formula	space group	system	method	remark	result
WCo3	P-6m2	-	r2SCAN	doubtful	formation energy from the elements 0.29 eV/atom
Nb4Co3Ni3Ti2	Pm	-	PBEsol	-	volume per atom 13.3 Å³/atom
AuCu	Pm-3m	+1.2% biaxial strain in the (001) plane	PBEsol	-	density of states within about 0.2 eV of the Fermi energy 0.301 states/eV per atom; average Fermi velocity 10.80 10⁵ m/s; average in-plane stress (σ_xx + σ_yy)/2 (tensile > 0) -0.340 GPa
TiTa2Ge2	P4/mbm	+6.75% shear strain between [001] and [100]	r2SCAN	-	density of states within about 0.2 eV of the Fermi energy 0.308 states/eV per atom; E_strained − E_unstrained 30.39 meV per atom; τ 8.820 GPa